Calculations on the Rh(Bi) defect in BiSbTe₃ in P2/m, #10 (an ordered alloy) with DD-RSH-CAM yield a d_min(Rh–Te), q = 0 of 2.67 angstrom and a Rh dopant offset from the lattice site at q = 0 of 0.35 angstrom. Calculations on the band of the symmetric C-H stretch of CH2 bonded to C and Ir (one mode per cell) at the reacting site after the step Pt(MeCp)Me3 → C9H15Pt* + H* (Pt(MeCp)Me3 dissociates at a C-H bond of the ring's methyl) on Ir(111), with a quarter layer of O in fcc hollows (2×2) (1.0 nm² cell) with rev-vdW-DF2 (remark: not checked against measurements; the product may have lower forms) yield an infrared intensity I⊥ (per cell, field perpendicular to the surface plane) of 0.3 km/mol. Calculations on a self-supporting film (orientation (112), thickness 1.17 nm) of Al₃Hf in I4/mmm, #139 (D022 structure, 5 atomic layers, 300 K, current along [11-1]) with RPBE on rescaled r²SCAN geometries (remark: not checked against measurements) yield a width-normalized ballistic conductance of 6.35 G₀/nm, a ballistic electrical conductance divided by cross-section area of 0.414 ×10¹⁵ S/m², a bulk-normalized ballistic conductance per area of 0.873 and an electrical conductivity normalized to the bulk value for the same constant relaxation time of 0.561. Calculations on the (Sc(Si)–F(C)) defect complex in 4H-SiC (4H polytype, charge -1, spin 1/2, on the hexagonal site of Si and the quasi-cubic site of C, about Cs symmetry, nucleus: Si with 4 C at 1.88 to 1.90 Å, 5.18 Å from the atom with the most spin, mean of 2 alike) with hybrid DFT (HSE06) (remark: the isotropic part lacks core polarization) yield a smallest-magnitude principal value of the ²⁹Si hyperfine tensor of -26.1 MHz, a ²⁹Si principal hyperfine coupling constant (intermediate in magnitude) of -27.1 MHz and a ²⁹Si HF tensor principal value Aii (largest in magnitude) of -32.7 MHz. With optB86b-vdW, we obtain for a GaS/CuGaP₂Se₆ heterostructure (monolayer on polar monolayer) (√3×√3 on 1×1 cells, rotated by 30°, the polar layer strained to fit, the polar layer's dipole towards GaS, which lies on its side with the Cu) (remark: not checked against measurements; the polarity is only the starting one, as the polar layer doesn't keep both) a VB edge position relative to E_vac on the upper side of -5.145 eV and an E_CBM − E_vac (top side) of -4.581 eV. Calculations on the gas-phase reaction between Pt(CH₃)₂(CO)₂ and SiCl₂ yielding the insertion product Pt(SiCl₂CH₃)(CH₃)(CO)₂ with r²SCAN-D4//ωB97X-D3(BJ) (remark: the same calculation in ωB97M-V missed its lab check on activation energies) yield an activation enthalpy at 298 K relative to the separated reactants on the singlet surface of -36.2 kJ/mol. Calculations on the reaction O-H* + O-Zr(NMe2)3* → (O)2Zr(NMe2)2* + HNMe2 (later ligand exchange; following O-H* + Zr(NMe2)4 → O-Zr(NMe2)3* + HNMe2; the grafted Zr is bonded to two O and one OH of the surface) on hydroxylated monoclinic HfO₂(001), with 7.6 bridging OH per nm² (1.06 nm² cell) with transition-state theory on HSE06-D3(BJ)//r²SCAN+rVV10 (remark: r2SCAN+rVV10 missed its lab check on barriers) yield a common logarithm of the barrier-crossing rate coefficient in s⁻¹ at 100 °C of 7.0, a common logarithm of the barrier-crossing rate coefficient in s⁻¹ at 200 °C of 8.1, a common logarithm of the barrier-crossing rate coefficient in s⁻¹ at 300 °C of 8.9 and a common logarithm of the barrier-crossing rate coefficient in s⁻¹ at 400 °C of 9.4. With HSE06 on r²SCAN geometries, we obtain for an In atom (bonded to 6 O at 2.05 to 2.27 Å) in amorphous In-Zn oxide (In:Zn = 1:2) (defect-free, quenched sample 6) (remark: such values missed their lab check, which had only other elements; a learned potential made the glass) a ¹¹⁵In quadrupolar coupling constant C_Q of 168 MHz. With HSE06 on r²SCAN geometries, we obtain for an H atom (neighbours Ga at 1.66 Å (which has 4 O), In at 2.10 Å (6 O); nearest O at 2.53 and 2.60 Å) at an O vacancy holding one H (charge 0; as H on metal; the missing O was bonded to 2 In and 2 Ga; nearest metals Ga at 1.7 Å, Ga at 2.3 Å, In at 2.4 Å, In at 2.6 Å and Ga at 3.6 Å) in a-In-Ga-O (cation ratio In:Ga = 1:2) (remark: a learned potential made the glass; it may ionize in a larger cell; this form is never the stable one in HSE06) an integrated s spin density within the atom's PAW sphere of 0.002 electrons. With hybrid DFT (HSE06), we obtain for the (O(P)–Be(In)) defect complex in ZB InP (in its lowest form at each charge) a relaxation volume ΔV_rel of the 0 charge state of -31.1 Å^3, a dE_f/dε for biaxial strain in the (001) plane, tension positive, q = 0 of 125 meV/%, a lowest slope of formation energy vs. tensile strain among defect orientations, uniaxial stress along [110], charge 0 of 18 meV/% and a strain derivative of the defect formation energy for uniaxial stress along [110] (tensile strain positive), charge state 0, maximum over defect orientations of 106 meV/%. With LAK on r²SCAN geometries, we obtain for an O atom (bonded to 2 In and 1 Zn; 3.46 Å from the defect) at an O vacancy holding one H (charge -1; as H on metal; the missing O was bonded to 2 In and 2 Zn; nearest metals In at 1.7 Å, Zn at 1.9 Å, In at 2.1 Å, Zn at 2.4 Å and Ga at 3.4 Å) in amorphous InGaZnO4 (cooled at 3 K/ps) (remark: such values missed their lab check; a learned potential made the glass; it may ionize in a larger cell; metals trap two of the electrons, and in HSE06 such forms are almost never as stable as charge +1) a ¹⁷O quadrupole coupling constant (C_Q) of 5.40 MHz. With RPBE ΔSCF on r²SCAN+rVV10 geometries, we obtain for a C atom (bonded to 3 H and N) of intact adsorbed MeNH2 on Ru(0001), with a full layer of H in fcc hollows (coverage 0.99 per nm²) (remark: not checked against measurements) a core-level C 1s binding-energy shift (relative to C bonded to 3 H and N in gaseous MeNH2, after adding the adsorbate-free surface's work function) of -0.80 eV. Calculations on diffusion of the interstitial B along the coincidence interface of Al3Sc(111) with O-terminated α-quartz SiO2(0001) (matched at 3:4 surface cells, rotated by 30°, SiO2 strained by 1.7% and 1.7%) with DFT (PBEsol) (remark: the same calculation in r2SCAN missed its lab check; an idealized interface; some host atoms leave their sites in the lowest form; depends on the coverage, as the displaced atoms near their own image; a lower structure may exist) yield an energy of the defect at the boundary minus that of the same defect in bulk Al₃Sc of -1.83 eV. Calculations on gaseous TaF5(OH2) (name: aquapentafluorotantalum) with binary-encounter-Bethe (BEB) theory on Hartree-Fock orbitals with an ωB97M-V threshold (remark: not checked against measurements) yield an electron-impact total ionization cross section (TICS) at 15 eV of 0.0260 Å² and an electron-impact total ionization cross section (TICS) at 20 eV of 0.656 Å². Calculations on the aqueous equilibrium [Ru(H2O)6]²⁺ + Br⁻ ⇌ [RuBr(H2O)5]⁺ + H2O with r²SCAN-D4/SMD//B3LYP-D4 with no outer waters (remark: the same calculation in ωB97M-V/SMD missed its lab check; the method's mean absolute error on like measurements is 10.1 log units) yield a log10 of the complex formation constant at 25 °C of 9.6. With hybrid DFT (HSE06), we obtain for the Se(O) defect in monoclinic ZrO₂ in P2₁/c, #14 (charge -1, spin 1/2, on the O site with 3 Zr at a mean 2.09 Å, about C1 symmetry, nucleus: Zr with 7 O at 2.04 to 2.34 Å and 1 Se at 3.42 Å, 4.03 Å from the atom with the most spin) an atomic spin population (Voronoi partitioning) of 0.026 electrons, a PAW-sphere s spin population of the atom of 0.002 electrons and a d-projected spin magnetization within the atom's PAW sphere of 0.019 electrons. Calculations on the reaction SnH4(g) + H* → SnH3* + H2(g) (exchange with a surface group; the molecule's Sn atom gives one of its own H atoms to the leaving group, and takes the surface's) at a surface Si atom at a step's edge on hydrogen-passivated silicon (001) 2×1 surface having SB steps without rebonded edge atoms (4.73 nm² cell) with r²SCAN+rVV10 (remark: not checked against measurements) yield an E_ads of the unreacted molecule (negative = bound) of -0.22 eV, a ΔE_rxn from the separated reactants to the separated products of -0.33 eV, an energy of reaction from isolated reactants to adsorbed products, before any product desorbs of -0.37 eV and an E_des (product) of 0.04 eV. With r²SCAN+rVV10, we obtain for a C atom (bonded to 2 H and 2 C; one of 2 alike) of intact adsorbed Ru(EtCp)2 on clean Si₀.₅Ge₀.₅(100)-p(2×2) with buckled dimers (coverage 0.82 per nm²) (remark: one random arrangement of the alloy; partly dissociated, with a bond stretched by over 18%) a minimum C–H bond length of 1.09 angstrom, a longest C-H bond distance of 1.10 angstrom, a length of the shortest carbon–carbon bond of 1.49 angstrom, a longest C–C bond length of 1.53 angstrom and a vertical position with respect to the top non-H surface atom prior to adsorption of 2.4 angstrom. Calculations on the (Ca(Al)–Ca(Al)) defect complex in 2H-AlN (charge 0, spin 1, about C1 symmetry, nucleus: Al with 4 N at 1.85 to 1.90 Å, 3.45 Å from the atom with the most spin) with hybrid DFT (HSE06) (remark: the isotropic part lacks core polarization) yield a smallest-magnitude principal value of the ²⁷Al hyperfine tensor of -14.4 MHz, a ²⁷Al principal hyperfine constant Aii (middle in magnitude) of -15.3 MHz and a ²⁷Al principal hyperfine constant Aii (largest in magnitude) of -15.7 MHz. With r²SCAN-D4/SMD//B3LYP-D4, we obtain for the aqueous cleavage of the Si-O bond of Si-OH at a corner of the cage Si4O6, whose other corners bear H (a cluster model of SiO2) by water (3 further explicit waters, in pure water, associative path) (remark: this method missed its lab check; in ωB97M-V/SMD it lies below a neighboring minimum, so is no barrier from that side) a relative Gibbs energy of TS2 (hydrogen transfer, 25 °C, separated reactants as zero) of 27.5 kJ/mol and a free energy of the H-transfer transition state TS3 relative to the isolated reactants at 25 °C of 28.4 kJ/mol. Calculations on an O atom (neighbours Ga at 1.82 Å (which has 4 O), Ga at 1.86 Å (4 O), Ga at 1.95 Å (6 O); 3.97 Å from the defect) at interstitial H (charge -1; as H on metal; nearest metals Ga at 1.5 Å, Ga at 2.5 Å, Ga at 2.8 Å, Ga at 3.2 Å and Ga at 3.4 Å) in amorphous Ga₂O₃ with r²SCAN ΔSCF (remark: not checked against measurements; a learned potential made the glass; usually not the lowest form at this charge; without the cell's charged background, about 0.2 eV higher per unit of positive charge) yield a ΔBE(O 1s) relative to the O mean in the defect-free film of -0.56 eV. Calculations on the gas-phase dissociative ionization e⁻ + AlMe2(hmds) → AlMe(hmds) + CH3⁺ + 2 e⁻ (hmds: bis(trimethylsilyl)amido) with r²SCAN-D4//ωB97X-D3(BJ) (remark: not checked against measurements) yield a thermochemical threshold at 0 K of 13.46 eV. With hybrid DFT (HSE06), we obtain for an Al vacancy near the interface of SiO₂ on the polar faces of Al₀.₂₅Ga₀.₇₅N (1.4 Å into the Al0.25Ga0.75N from interface 2, the N face, (000-1), of Al0.25Ga0.75N against SiO2, at a site bonded to 4 N) (remark: one site in one model; the defect moves or rebonds away from this site; includes a wider rearrangement of the stack; not converged with the cell's size; this method missed its lab check) an E(+3/+2) − EV, with EV of Al₀.₂₅Ga₀.₇₅N of 1.15 eV, a (+3/+2) charge transition level below the CBM of Al₀.₂₅Ga₀.₇₅N of 2.57 eV, a thermodynamic charge-state transition energy (+3/+2) measured from the valence band top of amorphous SiO₂ of 2.04 eV, a conduction band minimum of amorphous SiO₂ minus the (+3/+2) charge transition level of 5.43 eV, an E(+2/+1) − EV, with EV of Al₀.₂₅Ga₀.₇₅N of 1.25 eV and a (+2/+1) charge transition level below the CBM of Al₀.₂₅Ga₀.₇₅N of 2.47 eV. Calculations on the recoil ejection of Si(CH3)3 from the surface of amorphous SiO₂ with 2.1 OSiMe3/nm² and 2.1 OH/nm² (kick along the outward normal to the group Si(CH3)3 as a whole, which has 1 Si-O bond to the surface and whose Si lies 2.09 Å below the highest atom, 1.45 nm² cell at 0 K) with DFT (r2SCAN) (remark: not checked against measurements; a learned potential made the glass) yield a frozen-fragment dissociation energy for loss of neutral Si(CH₃)₃ of 6.07 eV.